Calculations on orthorhombic FeMnLaS4 in I222 with r2SCAN yield a volume of 22.0 Å³/atom.

With HSE06, we obtain for monoclinic CuLa2RbS6 in C2/c a calculated band gap of 2.38 eV.

With r²SCANh, we obtain for cubic Zn3CaS4 in P-43m a net magnetic moment of 0.00 μB/atom.

With HSEsol, we obtain for orthorhombic Al2MgSb2Te in Imm2 a calculated least direct gap of 2.30 eV, a density of 4.12 g/cm³ and an energy above competing phases of 64 meV/atom.

Calculations on trigonal Ag3KS2 in P-3m1 with r²SCAN+rVV10 yield a formation energy of -0.43 eV/atom.

With r²SCAN+U, we obtain for triclinic Al3MnO6 in P1 (remark: the magnetic order is undecided) a net magnetic moment of 0.40 μB/atom.

With r2SCAN, we obtain for tetragonal AgCsO in I4/mmm a calculated band gap of 1.86 eV.

Calculations on Ba3MgON2 in P4/mmm with HSE06 yield a calculated band gap of 0.84 eV.